Calculated properties

Formula; System; Functional; Shortest adsorbate–surface Cl–W distance (Cl of the adsorbate, W of the surface) [Å]; Shortest adsorbate–surface Mo–W distance (Mo of the adsorbate, W of the surface) [Å]; Vertical distance of the precursor's Mo above the undisturbed layer's highest heavy atom [Å]; net Bader charge of the adsorbed molecule [e]
clean W(110); "MoCl5 adsorbed on a full inhibitor layer of bis(dimethylamino)dimethylsilane (bound by SiMe2(NMe2)2 → SiC4H12N* + C2H6N*; 1.3 per nm²), less one molecule per cell,, 1.48 nm² of surface per supercell"; r2SCAN+rVV10; 2.53; 2.61; -1.4; -2.07